RPBE + Boltzmann transport run on Ta3AlC2 MAX phase (remark: the same calculation in r2SCAN missed its lab check) finished: electron mean free path in the a direction at 295 K, as the ρλ product over the electron-phonon resistivity = 27.6 nm, electron mean free path in the c direction at 295 K, as the ρλ product over the electron-phonon resistivity = 24.4 nm, current-weighted electron MFP along a at 295 K = 29.3 nm, current-weighted electron mean free path along the c axis at 295 K = 26.2 nm
r2SCAN + spin-orbit coupling + Boltzmann transport run on Pt2CuIn (P4/mmm, No. 123) (remark: the same calculation in r2SCAN missed its lab check) finished: electron mean free path in the a direction at 295 K, as the ρλ product over the electron-phonon resistivity = 18.9 nm, electron mean free path in the c direction at 295 K, as the ρλ product over the electron-phonon resistivity = 19.9 nm, current-weighted electron MFP along a at 295 K = 20.1 nm, current-weighted electron mean free path along the c axis at 295 K = 21.2 nm
RPBE + Boltzmann transport run on β-ZrSi (Cmcm) (remark: the same calculation in r2SCAN missed its lab check) finished: electron mean free path in the a direction at 295 K, as the ρλ product over the electron-phonon resistivity = 17.6 nm, b-axis electron mean free path at 295 K, ρλ/ρ_ph = 16.5 nm, electron mean free path in the c direction at 295 K, as the ρλ product over the electron-phonon resistivity = 18.5 nm, current-weighted electron MFP along a at 295 K = 19.5 nm, current-weighted electron MFP along b at 295 K = 17.5 nm, current-weighted electron mean free path along the c axis at 295 K = 19.9 nm
r2SCAN + spin-orbit coupling + Boltzmann transport run on L21 Ni2HfAl (remark: the same calculation in r2SCAN missed its lab check; the mean free path is too short for Boltzmann transport to be reliable) finished: electron mean free path λ at 295 K, from the ρλ product and the phonon-limited resistivity = 2.52 nm, current-weighted mean electron scattering length λ_mfp at 295 K = 3.02 nm
PBEsol + Boltzmann transport run on LiPt (P-6m2, No. 187) (remark: the same calculation in r2SCAN missed its lab check) finished: electron mean free path in the a direction at 295 K, as the ρλ product over the electron-phonon resistivity = 21.1 nm, electron mean free path in the c direction at 295 K, as the ρλ product over the electron-phonon resistivity = 25.9 nm, current-weighted electron MFP along a at 295 K = 22.4 nm, current-weighted electron mean free path along the c axis at 295 K = 27.1 nm
RPBE + Boltzmann transport run on Ni2Ga3 (P-3m1) (remark: the same calculation in r2SCAN missed its lab check) finished: electron mean free path in the a direction at 295 K, as the ρλ product over the electron-phonon resistivity = 15.2 nm, electron mean free path in the c direction at 295 K, as the ρλ product over the electron-phonon resistivity = 16.0 nm, current-weighted electron MFP along a at 295 K = 16.1 nm, current-weighted electron mean free path along the c axis at 295 K = 17.1 nm
RPBE + Boltzmann transport run on B19 WIr (remark: the same calculation in r2SCAN missed its lab check) finished: electron mean free path in the a direction at 295 K, as the ρλ product over the electron-phonon resistivity = 5.92 nm, b-axis electron mean free path at 295 K, ρλ/ρ_ph = 6.00 nm, electron mean free path in the c direction at 295 K, as the ρλ product over the electron-phonon resistivity = 7.83 nm, current-weighted electron MFP along a at 295 K = 7.22 nm, current-weighted electron MFP along b at 295 K = 7.09 nm, current-weighted electron mean free path along the c axis at 295 K = 8.72 nm
PBEsol + Boltzmann transport run on L12 ZrRh3 (remark: the same calculation in r2SCAN missed its lab check) finished: electron mean free path λ at 295 K, from the ρλ product and the phonon-limited resistivity = 6.26 nm, current-weighted mean electron scattering length λ_mfp at 295 K = 7.58 nm